Calculated properties

amorphous Al2O3 with 7.2 OH per nm², reaction O-H* + MoCp2H2 → O-MoH2(C5H5)* + CpH (MoCp2H2 = bis(cyclopentadienyl)dihydridomolybdenum) at a full inhibitor layer of (dimethylamino)trimethylsilane (bound by SiMe3(NMe2) + H* → SiC3H9* + C2H7N; 2.7 per nm²), 1.11 nm² cell, gas at 10 Pa
functional: transition-state theory on r2SCAN+rVV10
remark: not checked against measurements; from a constrained structure, not a true saddle; one patch of a glass that a learned potential made; the final products' energy is unknown; the slab has a lower form; with estimated vibrations
log10 of net reaction events per site per second at 150 °C, disregarding competing reactions: -47.0
log10 of net reaction events per site per second at 250 °C, disregarding competing reactions: -38.2
log10 of net reaction events per site per second at 350 °C, disregarding competing reactions: -32.2

clean tungsten (110) surface, reaction Ta(NMe2)5 → Ta(NMe2)4* + NMe2* (Ta(NMe2)5 = pentakis(dimethylamido)tantalum) at a full inhibitor layer of butanethiol (bound by BuSH → C4H9* + S* + ½ H2; 2.7 per nm²), less one molecule per cell,, supercell area 1.48 nm², p_gas = 10 Pa
functional: transition-state theory on r2SCAN+rVV10
remark: not checked against measurements; a product has no bond to the surface, and might desorb; from a constrained structure, not a true saddle; the inhibitors move aside, over an unknown barrier; the product can fall back, so it assumes a further step that takes 1 s; with estimated vibrations
log10 of net reaction events per site per second at 150 °C, disregarding competing reactions: -10.1
log10 of net reaction events per site per second at 250 °C, disregarding competing reactions: -11.7
log10 of net reaction events per site per second at 350 °C, disregarding competing reactions: -12.7

a-SiO2 with a surface OH coverage of 4.1 per nm², reaction O-[C4H12NSi]* + MoCl5 → O-MoCl4* + [C4H12NSi]Cl at a full inhibitor layer of bis(dimethylamino)dimethylsilane (bound by SiMe2(NMe2)2 + H* → SiC4H12N* + C2H7N; 2.1 per nm²), supercell area 1.45 nm², p_gas = 10 Pa
functional: transition-state theory on rev-vdW-DF2//r2SCAN+rVV10
remark: not checked against measurements; one patch of a glass that a learned potential made; the slab has a lower form; with estimated vibrations
log10 of net reaction events per site per second at 250 °C, disregarding competing reactions: -19.2
log10 of net reaction events per site per second at 400 °C, disregarding competing reactions: -15.2
log10 of net reaction events per site per second at 550 °C, disregarding competing reactions: -12.6

a-HfO2 with a surface OH coverage of 6.7 per nm², reaction Hf(NMe2)4 → HfC8H24N4(H)* (in which the surface's O-H bond parts, with what it took from the surface in brackets; Hf(NMe2)4 = tetrakis(dimethylamido)hafnium) at a full inhibitor layer of butanethiol (bound by BuSH + OH* → C4H9S* + H2O; 3.3 per nm²), less one molecule per cell,, supercell area 1.19 nm², p_gas = 10 Pa
functional: transition-state theory on rev-vdW-DF2//r2SCAN+rVV10
remark: not checked against measurements; from a constrained structure, not a true saddle; one patch of a glass that a learned potential made; the product can fall back, so it assumes a further step that takes 1 s; with estimated vibrations
log10 of net reaction events per site per second at 150 °C, disregarding competing reactions: -2.4
log10 of net reaction events per site per second at 250 °C, disregarding competing reactions: -5.9
log10 of net reaction events per site per second at 350 °C, disregarding competing reactions: -8.3

clean molybdenum (110) surface, reaction MoO2Cl2 → MoO2Cl2* (between the inhibitors) at a full inhibitor layer of butanoic acid (bound by nPrCOOH → C4H7O* + O* + ½ H2; 3.9 per nm²), supercell area 1.54 nm², p_gas = 10 Pa
functional: transition-state theory on r2SCAN+rVV10
remark: not checked against measurements; a lower path may exist; from a constrained structure, not a true saddle; the inhibitors move aside, over an unknown barrier; the top may be a constrained point on the way into the layer; with estimated vibrations
log10 of net reaction events per site per second at 250 °C, disregarding competing reactions: 1.5
log10 of net reaction events per site per second at 400 °C, disregarding competing reactions: 1.1
log10 of net reaction events per site per second at 550 °C, disregarding competing reactions: 0.4

clean TiN(100), reaction Mo(NMe2)4 → C8H23MoN4* + H* (by C-H scission, on the surface's metal atoms; Mo(NMe2)4 = tetrakis(dimethylamido)molybdenum) at a full inhibitor layer of bis(dimethylamino)dimethylsilane (bound by SiMe2(NMe2)2 → SiC4H12N* + C2H6N*; 1.1 per nm²), supercell area 1.78 nm², p_gas = 10 Pa
functional: transition-state theory on rev-vdW-DF2//r2SCAN+rVV10
remark: not checked against measurements; assumes that the H is carried off; its electronic state is in doubt; other bonds change too; with estimated vibrations
log10 of net reaction events per site per second at 150 °C, disregarding competing reactions: -20.6
log10 of net reaction events per site per second at 250 °C, disregarding competing reactions: -18.0
log10 of net reaction events per site per second at 350 °C, disregarding competing reactions: -16.1

bare Ru(0001), reaction [C4H9S]* + AlCl3 → Cl* + [C4H9S]AlCl2* at a full inhibitor layer of butanethiol (bound by BuSH → C4H9S* + ½ H2; 5.7 per nm²), less one molecule per cell,, 1.57 nm² cell, gas at 10 Pa
functional: transition-state theory on r2SCAN+rVV10
remark: not checked against measurements; a higher saddle may lie on the way; an unconfirmed saddle; the product can fall back, so it assumes a further step that takes 1 s; the separated products may be too high; with estimated vibrations
log10 of net reaction events per site per second at 150 °C, disregarding competing reactions: -8.4
log10 of net reaction events per site per second at 250 °C, disregarding competing reactions: -6.8
log10 of net reaction events per site per second at 350 °C, disregarding competing reactions: -5.7

amorphous Si3N4 with 4.3 NH2 and 4.3 NH per nm², reaction [C5HF6O2]* + Hf(NMe2)4 → NMe2* + [C5HF6O2]Hf(NMe2)3 (Hf(NMe2)4 = tetrakis(dimethylamido)hafnium) at a full inhibitor layer of hexafluoroacetylacetone (enol) (bound by Hhfac + NH2* → C5HO2F6* + NH3; 1.7 per nm²), less one molecule per cell,, 1.16 nm² cell, gas at 10 Pa
functional: transition-state theory on HSE06-D3(BJ)//r2SCAN+rVV10
remark: not checked against measurements; from a constrained structure, not a true saddle; its edge-sharing tetrahedra may be unusually reactive; one patch of a glass that a learned potential made; the slab has a lower form; with estimated vibrations
log10 of net reaction events per site per second at 150 °C, disregarding competing reactions: -27.1
log10 of net reaction events per site per second at 250 °C, disregarding competing reactions: -22.8
log10 of net reaction events per site per second at 350 °C, disregarding competing reactions: -19.8